{"compound": "yttrium gallium garnet (Y3Ga5O12)", "system": "start: HSE06", "method": "G₀W₀@HSE06 (with r2SCAN's spin-orbit coupling added)", "lowest direct QP gap from one-shot GW on HSE06 with spin-orbit interaction included [eV]": 6.49, "difference between the lowest direct and fundamental band gaps (E_dir − Eg) from G₀W₀ on top of HSE06, including SOC [eV]": 0.00}